DFT results

optB88-vdW//r2SCAN+rVV10 predicts that 1-hexene adsorbed on bare Mo(110) (1.12 nm² cell) (remark: not checked against measurements) has a ΔE_ads for the molecularly adsorbed state (negative = stable) of -1.94 eV.
optB88-vdW//r2SCAN+rVV10 gives MoO2Cl2 adsorbed on a full inhibitor layer of CF3COOH (bound by CF3COOH + OH* → C2O2F3* + H2O; 3.4 per nm²), less one molecule per cell, on amorphous SiO2 with 4.1 OH per nm² (1.45 nm² cell) (remark: not checked against measurements; one patch of a glass that a learned potential made; the slab has a lower form) a ΔE_ads for the molecularly adsorbed state (negative = stable) of -0.80 eV.
rev-vdW-DF2//r2SCAN+rVV10 gives diethyl sulfide adsorbed on clean (0001) facet of Ru (1.01 nm² supercell) (remark: this method missed its lab check on desorption) a ΔE_ads for the molecularly adsorbed state (negative = stable) of -2.12 eV.
optB88-vdW//r2SCAN+rVV10 predicts that Mo(CO)6 adsorbed on a full inhibitor layer of 1,2,4-triazole (bound by triazole + NH2* → C2H2N3* + NH3; 3.4 per nm²), less one molecule per cell, on a-Si3N4 with an areal density of 4.3 per nm² for NH2 and 4.3 per nm² for NH (1.16 nm² supercell) (remark: not checked against measurements; one patch of a glass that a learned potential made; the slab has a lower form) has a ΔE_ads for the molecularly adsorbed state (negative = stable) of -0.87 eV.
rev-vdW-DF2//r2SCAN+rVV10 gives dichlorobis(cyclopentadienyl)hafnium adsorbed on a full inhibitor layer of butanethiol (bound by BuSH → C4H9* + S* + ½ H2; 2.7 per nm²) on clean (110) facet of W (1.48 nm² supercell) (remark: not checked against measurements) a ΔE_ads for the molecularly adsorbed state (negative = stable) of -0.78 eV.
HSE06-D3(BJ)//r2SCAN+rVV10 predicts that tetrakis(dimethylamido)hafnium adsorbed on a full inhibitor layer of (dimethylamino)trimethylsilane (bound by SiMe3(NMe2) + H* → SiC3H9* + C2H7N; 2.5 per nm²) on non-crystalline HfO2 with 6.7 surface OH groups per square nanometer (1.19 nm² supercell) (remark: not checked against measurements; one patch of a glass that a learned potential made) has a ΔE_ads for the molecularly adsorbed state (negative = stable) of -1.06 eV.
RPBE//r2SCAN+rVV10 gives benzenethiol adsorbed on clean TiN(100) (1.16 nm² supercell) (remark: not checked against measurements) a ΔE_ads for the molecularly adsorbed state (negative = stable) of 0.31 eV.
rev-vdW-DF2//r2SCAN+rVV10 predicts that bis(cyclopentadienyl)ruthenium adsorbed on a full inhibitor layer of butanethiol (bound by BuSH → C4H9S* + ½ H2; 6.1 per nm²), less one molecule per cell, on clean (111) facet of Cu (1.48 nm² supercell) (remark: not checked against measurements) has a ΔE_ads for the molecularly adsorbed state (negative = stable) of -0.12 eV.